Within rev-vdW-DF2, the band of the bend of CH bonded to two C and Hf (the 5th highest in wavenumber of 6 such; 2 modes per cell) at the reacting site after the step O-H* + (O)2Hf(C5H5)(NMe2)* → (O)3Hf(C5H5)* + HNMe2 (earlier: HfCp(NMe2)3 binds at O-H and loses NMe2 as HNMe2, then the grafted group loses NMe2 as HNMe2 to another O-H) on a-SiO2 surface at a coverage of 4.1 OH/nm² (cell area 1.5 nm²) (remark: such values missed their lab check in r2SCAN+rVV10; one small patch, and a learned potential made the glass; the product may have lower forms) is found to have an intensity-weighted mean harmonic frequency of 892 cm^-1.